Crystal	Space group	Case	Functional	Enthalpy of formation [eV per atom]
Ta8LuLa7O8N16	Cm	no spin	HSE	-2.03
Hf3Te4	C2/m	-	r²SCAN	-0.85
Rh3Tb2Ge	R-3m	-	r²SCAN	-0.96
strontium nitride bromide	R-3m	-	r2SCAN+rVV10	-1.56
Cs2Li2As	R-3m	-	r2SCAN+rVV10	-0.54
CuPdF4	P21/c	-	r²SCAN	-1.57
sodium triniobate	Pmmn	-	HSE	-2.69
CaLiAs	F-43m	-	HSE	-0.93
CuGeSiP3	Cm	-	HSE	-0.19
Ta5Si3F	P6_3/mcm	-	r²SCAN	-0.66
NbSi	Cmcm	-	r²SCAN	-0.61
ordered Sr2Mg0.125Zn0.875P2	P1	-	HSEsol	-1.07